DFT results

formula, case, method, remark, result
Ga2O3 with an amorphous structure, "Ga atom (neighbours O at 1.89, 1.90, 1.94, 1.95 and 1.95 Å; nearest metal Ga at 2.89 Å; 4.93 Å from the defect) at an O vacancy (charge +1; the missing O was bonded to 3 Ga; nearest metals Ga at 1.8 Å, Ga at 1.9 Å, Ga at 2.2 Å, Ga at 3.4 Å and Ga at 3.5 Å)", LAK on r2SCAN geometries, not checked against measurements; a learned potential made the glass; the isotropic part lacks core polarization; this form is never the stable one in HSE06, ⁶⁹Ga Fermi-contact hyperfine constant 44.2 MHz; smallest-magnitude ⁶⁹Ga A-tensor principal value 41.7 MHz; intermediate-magnitude principal value of the ⁶⁹Ga hyperfine tensor 42.0 MHz; largest-magnitude principal value of the ⁶⁹Ga hyperfine tensor 48.8 MHz
amorphous Ga-Zn oxide (Ga:Zn = 1:2), "Ga atom (neighbours O at 1.84, 1.85 and 1.89 Å; nearest metal Zn at 2.61 Å; 1.78 Å from the defect) with the most spin in its sphere at an O vacancy (charge +1; the missing O was bonded to 1 Ga and 2 Zn; nearest metals Zn at 1.6 Å, Ga at 1.8 Å, Zn at 2.4 Å, Ga at 3.2 Å and Zn at 3.4 Å)", HSE06 on r2SCAN geometries, not checked against measurements; a learned potential made the glass; this method's Ga and In couplings were 30 to 70% too small in two measured radicals; the isotropic part lacks core polarization; this form is never the stable one in HSE06, ⁶⁹Ga Fermi-contact hyperfine constant 1410 MHz; smallest-magnitude ⁶⁹Ga A-tensor principal value 1341 MHz; intermediate-magnitude principal value of the ⁶⁹Ga hyperfine tensor 1346 MHz; largest-magnitude principal value of the ⁶⁹Ga hyperfine tensor 1543 MHz
amorphous In-Ga-Zn oxide (In:Ga:Zn = 3:1:2), "Ga atom (neighbours O at 1.84, 1.85, 1.86 and 2.03 Å; nearest metal Ga at 2.82 Å; 1.96 Å from the defect) at an O vacancy holding one H (charge 0; as H on metal; the missing O was bonded to 2 In, 1 Ga and 1 Zn; nearest metals Zn at 1.9 Å, Ga at 2.0 Å, In at 2.1 Å, In at 2.2 Å and Ga at 3.7 Å)", HSE06 on r2SCAN geometries, not checked against measurements; a learned potential made the glass; it may ionize in a larger cell; this method's Ga and In couplings were 30 to 70% too small in two measured radicals; the isotropic part lacks core polarization; this form is never the stable one in HSE06, ⁶⁹Ga Fermi-contact hyperfine constant 121 MHz; smallest-magnitude ⁶⁹Ga A-tensor principal value 110 MHz; intermediate-magnitude principal value of the ⁶⁹Ga hyperfine tensor 111 MHz; largest-magnitude principal value of the ⁶⁹Ga hyperfine tensor 142 MHz
amorphous Ga-Zn oxide (Ga:Zn = 1:1), "Ga atom (neighbours O at 1.84, 1.84, 1.85 and 1.87 Å; nearest metal Ga at 3.18 Å; 3.1 Å from the defect) at interstitial H (charge 0; as H on metal; nearest metals Zn at 1.7 Å, Zn at 2.0 Å, Ga at 3.0 Å, Ga at 3.1 Å and Ga at 3.1 Å)", LAK on r2SCAN geometries, a learned potential made the glass; the isotropic part lacks core polarization; this form is never the stable one in HSE06, ⁶⁹Ga Fermi-contact hyperfine constant -15.5 MHz; smallest-magnitude ⁶⁹Ga A-tensor principal value -14.1 MHz; intermediate-magnitude principal value of the ⁶⁹Ga hyperfine tensor -15.8 MHz; largest-magnitude principal value of the ⁶⁹Ga hyperfine tensor -16.7 MHz
amorphous In-Ga-O with In:Ga = 1:1, "Ga atom (neighbours O at 1.87, 1.88, 1.97 and 2.16 Å; nearest metal Ga at 2.64 Å; 1.68 Å from the defect) with the most spin in its sphere at an O vacancy (charge +1; the missing O was bonded to 1 In and 2 Ga; nearest metals Ga at 1.7 Å, Ga at 2.0 Å, In at 2.3 Å, In at 3.5 Å and In at 3.5 Å)", r2SCAN, not checked against measurements; a learned potential made the glass; this method's Ga and In couplings were 30 to 70% too small in two measured radicals; the isotropic part lacks core polarization; this form is never the stable one in HSE06, ⁶⁹Ga Fermi-contact hyperfine constant 1425 MHz; smallest-magnitude ⁶⁹Ga A-tensor principal value 1376 MHz; intermediate-magnitude principal value of the ⁶⁹Ga hyperfine tensor 1377 MHz; largest-magnitude principal value of the ⁶⁹Ga hyperfine tensor 1523 MHz
"InGaZnO4 (amorphous, low density, 5.53 g/cm³)", metal with the most spin at an O vacancy (charge +1), HSE06 on r2SCAN geometries, not checked against measurements; a learned potential made the glass; this method's Ga and In couplings were 30 to 70% too small in two measured radicals; the isotropic part lacks core polarization; such forms are almost never the stable ones; some sites may ionize in a larger cell, isotropic ⁶⁹Ga hyperfine coupling (mean over 15 sites where that is Ga) 1525 MHz; isotropic ⁶⁹Ga hyperfine coupling (lowest of 15 sites where that is Ga) 836 MHz; isotropic ⁶⁹Ga hyperfine coupling (highest of 15 sites where that is Ga) 2908 MHz; scatter (1σ) of the isotropic ⁶⁹Ga hyperfine coupling (over 15 sites where that is Ga) 568 MHz
amorphous InGaZnO_x (In/Ga/Zn molar ratio 3/2/1), "Ga atom (neighbours O at 1.82, 1.82 and 1.87 Å; nearest metal In at 3.20 Å; 1.78 Å from the defect) with the most spin in its sphere at an O vacancy (charge +1; the missing O was bonded to 1 In and 2 Ga; nearest metals Ga at 1.8 Å, Ga at 2.1 Å, In at 2.6 Å, Ga at 3.3 Å and Zn at 3.6 Å)", LAK on r2SCAN geometries, not checked against measurements; a learned potential made the glass; it may ionize in a larger cell; the isotropic part lacks core polarization; this form is never the stable one in HSE06, ⁶⁹Ga Fermi-contact hyperfine constant 1699 MHz; smallest-magnitude ⁶⁹Ga A-tensor principal value 1635 MHz; intermediate-magnitude principal value of the ⁶⁹Ga hyperfine tensor 1636 MHz; largest-magnitude principal value of the ⁶⁹Ga hyperfine tensor 1826 MHz
amorphous Ga-Zn oxide (Ga:Zn = 5:1), "Ga atom (neighbours O at 1.83, 1.83, 1.89 and 1.92 Å; nearest metal Zn at 2.85 Å; 4.58 Å from the defect) at an O vacancy holding one H (charge 0; as H on metal; the missing O was bonded to 3 Ga; nearest metals Ga at 1.3 Å, Ga at 1.7 Å, Ga at 2.8 Å, Ga at 3.3 Å and Ga at 3.5 Å)", r2SCAN, not checked against measurements; a learned potential made the glass; this method's Ga and In couplings were 30 to 70% too small in two measured radicals; the isotropic part lacks core polarization; this form is never the stable one in HSE06, ⁶⁹Ga Fermi-contact hyperfine constant 81.6 MHz; smallest-magnitude ⁶⁹Ga A-tensor principal value 77.4 MHz; intermediate-magnitude principal value of the ⁶⁹Ga hyperfine tensor 78.0 MHz; largest-magnitude principal value of the ⁶⁹Ga hyperfine tensor 89.4 MHz
amorphous InGaZnO_x (In/Ga/Zn molar ratio 2/3/1), "Ga atom (neighbours O at 1.83, 1.84 and 1.91 Å; nearest metal Zn at 3.12 Å; 1.85 Å from the defect) with the most spin in its sphere at an O vacancy (charge +1; the missing O was bonded to 2 Ga and 1 Zn; nearest metals Ga at 1.8 Å, Zn at 2.0 Å, In at 2.5 Å, Ga at 3.0 Å and Zn at 3.2 Å)", LAK on r2SCAN geometries, not checked against measurements; a learned potential made the glass; it may ionize in a larger cell; the isotropic part lacks core polarization; this form is never the stable one in HSE06, ⁶⁹Ga Fermi-contact hyperfine constant 2179 MHz; smallest-magnitude ⁶⁹Ga A-tensor principal value 2114 MHz; intermediate-magnitude principal value of the ⁶⁹Ga hyperfine tensor 2115 MHz; largest-magnitude principal value of the ⁶⁹Ga hyperfine tensor 2309 MHz
amorphous In-Ga oxide (In:Ga = 1:5), "Ga atom (neighbours O at 1.90, 1.92, 1.93 and 2.06 Å; nearest metal Ga at 2.79 Å; 1.58 Å from the defect) at an O vacancy (charge +1; the missing O was bonded to 1 In and 2 Ga; nearest metals Ga at 1.6 Å, Ga at 1.7 Å, In at 2.6 Å, Ga at 3.3 Å and In at 3.7 Å)", r2SCAN, not checked against measurements; a learned potential made the glass; this method's Ga and In couplings were 30 to 70% too small in two measured radicals; the isotropic part lacks core polarization; this form is never the stable one in HSE06, ⁶⁹Ga Fermi-contact hyperfine constant 735 MHz; smallest-magnitude ⁶⁹Ga A-tensor principal value 708 MHz; intermediate-magnitude principal value of the ⁶⁹Ga hyperfine tensor 709 MHz; largest-magnitude principal value of the ⁶⁹Ga hyperfine tensor 788 MHz
amorphous InGaZnO_x (In/Ga/Zn molar ratio 1/4/1), "Ga atom (neighbours O at 1.78, 1.81 and 1.87 Å; nearest metal Ga at 2.90 Å; 1.55 Å from the defect) at an O vacancy (charge +1; the missing O was bonded to 1 In and 2 Ga; nearest metals Ga at 1.5 Å, Ga at 1.8 Å, In at 2.2 Å, Ga at 3.4 Å and In at 3.4 Å)", r2SCAN, not checked against measurements; a learned potential made the glass; this method's Ga and In couplings were 30 to 70% too small in two measured radicals; the isotropic part lacks core polarization; this form is never the stable one in HSE06, ⁶⁹Ga Fermi-contact hyperfine constant 784 MHz; smallest-magnitude ⁶⁹Ga A-tensor principal value 727 MHz; intermediate-magnitude principal value of the ⁶⁹Ga hyperfine tensor 735 MHz; largest-magnitude principal value of the ⁶⁹Ga hyperfine tensor 891 MHz
amorphous InGaZnO_x (In/Ga/Zn molar ratio 1/1/2), "Ga atom (neighbours O at 1.81, 1.86 and 1.87 Å; nearest metal Ga at 2.88 Å; 1.53 Å from the defect) with the most spin in its sphere at an O vacancy (charge +1; the missing O was bonded to 2 Ga and 1 Zn; nearest metals Ga at 1.5 Å, Ga at 1.8 Å, Zn at 2.0 Å, In at 3.2 Å and Zn at 3.2 Å)", LAK on r2SCAN geometries, not checked against measurements; a learned potential made the glass; the structure isn't a minimum in HSE06; the isotropic part lacks core polarization; this form is never the stable one in HSE06, ⁶⁹Ga Fermi-contact hyperfine constant 1202 MHz; smallest-magnitude ⁶⁹Ga A-tensor principal value 1129 MHz; intermediate-magnitude principal value of the ⁶⁹Ga hyperfine tensor 1129 MHz; largest-magnitude principal value of the ⁶⁹Ga hyperfine tensor 1349 MHz
amorphous Ga-Zn oxide (Ga:Zn = 2:1), "Ga atom (neighbours O at 1.86, 1.88 and 1.91 Å; nearest metal Zn at 2.81 Å; 1.92 Å from the defect) with the most spin in its sphere at an O vacancy (charge +1; the missing O was bonded to 2 Ga and 1 Zn; nearest metals Ga at 1.9 Å, Zn at 2.3 Å, Ga at 2.4 Å, Ga at 2.9 Å and Ga at 3.3 Å)", r2SCAN, not checked against measurements; a learned potential made the glass; this method's Ga and In couplings were 30 to 70% too small in two measured radicals; the isotropic part lacks core polarization; this form is never the stable one in HSE06, ⁶⁹Ga Fermi-contact hyperfine constant 2579 MHz; smallest-magnitude ⁶⁹Ga A-tensor principal value 2507 MHz; intermediate-magnitude principal value of the ⁶⁹Ga hyperfine tensor 2510 MHz; largest-magnitude principal value of the ⁶⁹Ga hyperfine tensor 2720 MHz
amorphous In-Ga-Zn oxide (In:Ga:Zn = 1:3:2), "Ga atom (neighbours O at 1.85, 1.86, 1.88 and 1.90 Å; nearest metal Zn at 2.83 Å; 4.6 Å from the defect) at an O vacancy (charge +1; the missing O was bonded to 1 In and 2 Ga; nearest metals In at 2.1 Å, Ga at 2.1 Å, Ga at 2.8 Å, Ga at 3.2 Å and Ga at 3.3 Å)", r2SCAN, not checked against measurements; a learned potential made the glass; it may ionize in a larger cell; this method's Ga and In couplings were 30 to 70% too small in two measured radicals; the isotropic part lacks core polarization; this form is never the stable one in HSE06, ⁶⁹Ga Fermi-contact hyperfine constant 172 MHz; smallest-magnitude ⁶⁹Ga A-tensor principal value 167 MHz; intermediate-magnitude principal value of the ⁶⁹Ga hyperfine tensor 168 MHz; largest-magnitude principal value of the ⁶⁹Ga hyperfine tensor 181 MHz
amorphous InGaZnO_x (In/Ga/Zn molar ratio 4/2/3), "Ga atom (neighbours O at 1.82, 1.85 and 1.87 Å; nearest metal In at 3.10 Å; 1.72 Å from the defect) with the most spin in its sphere at an O vacancy (charge +1; the missing O was bonded to 1 In, 1 Ga and 1 Zn; nearest metals Ga at 1.7 Å, In at 2.3 Å, Zn at 2.4 Å, In at 2.9 Å and Zn at 3.2 Å)", HSE06 on r2SCAN geometries, not checked against measurements; a learned potential made the glass; it may ionize in a larger cell; this method's Ga and In couplings were 30 to 70% too small in two measured radicals; the isotropic part lacks core polarization; this form is never the stable one in HSE06, ⁶⁹Ga Fermi-contact hyperfine constant 1738 MHz; smallest-magnitude ⁶⁹Ga A-tensor principal value 1673 MHz; intermediate-magnitude principal value of the ⁶⁹Ga hyperfine tensor 1677 MHz; largest-magnitude principal value of the ⁶⁹Ga hyperfine tensor 1864 MHz
amorphous In-Ga-O with In:Ga = 1:2, "Ga atom (neighbours O at 1.82, 1.87, 1.90 and 1.90 Å; nearest metal Ga at 2.99 Å; 5.39 Å from the defect) at an O vacancy holding one H (charge 0; as H on metal; the missing O was bonded to 1 In and 3 Ga; nearest metals Ga at 2.1 Å, In at 2.1 Å, Ga at 2.3 Å, Ga at 2.4 Å and Ga at 3.3 Å)", HSE06 on r2SCAN geometries, not checked against measurements; a learned potential made the glass; this method's Ga and In couplings were 30 to 70% too small in two measured radicals; the isotropic part lacks core polarization; this form is never the stable one in HSE06, ⁶⁹Ga Fermi-contact hyperfine constant 73.5 MHz; smallest-magnitude ⁶⁹Ga A-tensor principal value 70.1 MHz; intermediate-magnitude principal value of the ⁶⁹Ga hyperfine tensor 70.3 MHz; largest-magnitude principal value of the ⁶⁹Ga hyperfine tensor 80.1 MHz
amorphous InGaZnO_x (In/Ga/Zn molar ratio 5/1/3), metal with the most spin at an O vacancy (charge +1), LAK on r2SCAN geometries, not checked against measurements; a learned potential made the glass; the isotropic part lacks core polarization; such forms are almost never the stable ones; some sites may ionize in a larger cell; some sites aren't minima in HSE06, isotropic ⁶⁹Ga hyperfine coupling (mean over 4 sites where that is Ga) 1016 MHz; isotropic ⁶⁹Ga hyperfine coupling (lowest of 4 sites where that is Ga) 585 MHz; isotropic ⁶⁹Ga hyperfine coupling (highest of 4 sites where that is Ga) 1380 MHz; scatter (1σ) of the isotropic ⁶⁹Ga hyperfine coupling (over 4 sites where that is Ga) 344 MHz
amorphous Ga-Zn oxide (Ga:Zn = 1:5), "Ga atom (neighbours O at 1.84, 1.84 and 1.85 Å; H at 1.73 Å; nearest metal Zn at 2.78 Å; 1.73 Å from the defect) at an O vacancy holding one H (charge 0; as H on metal; the missing O was bonded to 2 Ga and 1 Zn; nearest metals Ga at 1.9 Å, Ga at 2.0 Å, Ga at 2.5 Å, Zn at 2.5 Å and Zn at 3.1 Å)", r2SCAN, not checked against measurements; a learned potential made the glass; this method's Ga and In couplings were 30 to 70% too small in two measured radicals; the isotropic part lacks core polarization; this form is never the stable one in HSE06, ⁶⁹Ga Fermi-contact hyperfine constant 38.6 MHz; smallest-magnitude ⁶⁹Ga A-tensor principal value 35.3 MHz; intermediate-magnitude principal value of the ⁶⁹Ga hyperfine tensor 36.0 MHz; largest-magnitude principal value of the ⁶⁹Ga hyperfine tensor 44.5 MHz
amorphous InGaZnO_x (In/Ga/Zn molar ratio 1/3/6), "Ga atom (neighbours O at 1.81, 1.81 and 1.89 Å; nearest metal Zn at 2.68 Å; 1.83 Å from the defect) with the most spin in its sphere at an O vacancy (charge +1; the missing O was bonded to 2 Ga and 2 Zn; nearest metals Ga at 1.8 Å, Zn at 2.2 Å, Zn at 2.4 Å, Ga at 3.0 Å and Zn at 3.1 Å)", r2SCAN, not checked against measurements; a learned potential made the glass; it may ionize in a larger cell; this method's Ga and In couplings were 30 to 70% too small in two measured radicals; the isotropic part lacks core polarization; this form is never the stable one in HSE06, ⁶⁹Ga Fermi-contact hyperfine constant 1729 MHz; smallest-magnitude ⁶⁹Ga A-tensor principal value 1662 MHz; intermediate-magnitude principal value of the ⁶⁹Ga hyperfine tensor 1666 MHz; largest-magnitude principal value of the ⁶⁹Ga hyperfine tensor 1859 MHz